Calculated properties

WTaO₄ (space group Cmmm) | revPBE | mean density of states in a window of roughly ±0.2 eV centred on E_F: 0.510 states/eV per atom
NaCl-type GdS | PBEsol (remark: not the ground state) | mean density of states in a window of roughly ±0.2 eV centred on E_F: 0.765 states/eV per atom | average Fermi velocity: 4.652 10⁵ m/s | spin polarization around the Fermi energy: -50.77 % | Hill shear modulus: 53.88 GPa | modulus of elasticity (Hill average): 135.7 GPa | C11: 247.5 GPa
L12 AuAg3 (space group Pm-3m) | r2SCAN | mean density of states in a window of roughly ±0.2 eV centred on E_F: 0.290 states/eV per atom
CrRuCN (space group P6₃mc) | PBEsol | mean density of states in a window of roughly ±0.2 eV centred on E_F: 0.670 states/eV per atom
C15 V₂Ta, +1.5% uniaxial strain parallel to [001] | r2SCAN (remark: doubtful: the average over energy may be far from the value at the Fermi level itself, and can even change the other way) | mean density of states in a window of roughly ±0.2 eV centred on E_F: 1.308 states/eV per atom
Al₂PtTa (space group I4/mmm) | r2SCAN | mean density of states in a window of roughly ±0.2 eV centred on E_F: 0.553 states/eV per atom | average Fermi velocity: 3.728 10⁵ m/s
MoCo9 (space group P-6m2), -1.6% biaxial strain in the (0001) plane | PBEsol | mean density of states in a window of roughly ±0.2 eV centred on E_F: 0.932 states/eV per atom | spin polarization around the Fermi energy: -42.00 % | highest spin moment of any atom: 1.626 μB | E_strained − E_unstrained: 8.432 meV/atom | half-trace of the in-plane stress tensor (compression negative): -8.135 GPa
Ga₃V (space group Pm3̄n), at a pressure of 15 GPa | rSCAN (remark: not the ground state) | mean density of states in a window of roughly ±0.2 eV centred on E_F: 0.635 states/eV per atom | spin polarization around the Fermi energy: 29.12 % | highest spin moment of any atom: 2.197 μB